orthorhombic MgSiN2 (space group Pna21), (100) facet, 13.2 Å film
functional: DFT-PBEsol
surface energy σ: 2.02 J/m2

NiGe, (010) film, about 10 Å thick, with Pd for the outermost Ni
functional: DFT-PBE
mean nearest-neighbour (NN) spacing: 2.406 Å
separation of the outermost nuclei along the surface normal: 8.614 Å
distance from a substituent to the closest unsubstituted atom of the slab: 2.405 Å

ordered Al0.25Ga0.75N (space group Amm2)
functional: PET-MAD-S 1.6+D3(BJ) (machine-learned potential)
mean atomic volume: 11.0 A^3/atom

CuCo (space group P-6m2)
functional: DFT-PBEsol
mean atomic volume: 10.9 A^3/atom

BiBa2SbO6 (space group P4/mmm)
functional: PBE+D3(BJ)
remark: doubtful
density of electronic states g(E) within roughly 0.4 eV on either side of the Fermi level: 0.140 states/eV per atom

Hg2AsI (space group R3m), (11-20) surface, 6.8 Å film
functional: DFT-PBEsol
ionization energy: 5.53 eV

Hg4CdSeTe4 (space group R3m), (11-20) surface, 4.6 Å film
functional: r2SCAN+rVV10
CBM depth below vacuum: 3.67 eV

Ta2Si (space group I4/mcm), (101) surface, 5.8 Å film
functional: DFT-PBEsol
surface energy σ: 2.86 J/m2